DFT results

At the r2SCAN+rVV10 level, a lone Ti atom adsorbed on Cu(100) with both in-plane lattice constants expanded by 3% shows a ΔE for adatom–surface atom exchange of -0.597 eV.